{"formula": "SrCaAuSb", "sg": "F-43m, #216", "xc": "DFT-PBEsol", "heat of formation [eV per atom]": -0.9}
{"formula": "LiCu2VSeS3", "sg": "Cm, #8", "xc": "mBJ", "hole effective mass mh* harmonically averaged over directions [m0]": 0.996}
{"formula": "MgLaCo2P2", "sg": "P-3m1, #164", "xc": "PBEsol+DMFT", "largest persistent d-electron local moment in the paramagnet [μB]": 0.177, "largest unscreened (instantaneous) d-shell local moment [μB]": 1.352, "m*/m_band": 1.292}
{"formula": "Li2CrOBr5", "sg": "Cm, #8", "xc": "DFT-r2SCAN", "max. atomic spin moment ms [μB]": 0.935}
{"formula": "Na2SnCd2Te4", "sg": "C2/m, #12", "xc": "DFT-PBEsol", "remark": "doubtful", "average high-frequency dielectric constant": 10.05, "zero-frequency electronic refractive index (directional average)": 3.170}
{"formula": "Ge3Si", "sg": "P3m1", "xc": "DFT-PBEsol", "heat of formation [eV per atom]": 0.0}
{"formula": "Si3Ge2Sn", "sg": "I-4m2", "case": "at 1 GPa", "xc": "TM", "remark": "doubtful: the cell isn't fully relaxed", "mean atomic volume [Å3/atom]": 22}
{"formula": "ZrNiCu4", "sg": "F-43m, #216", "xc": "DFT-PBEsol", "mean atomic volume [Å3/atom]": 13}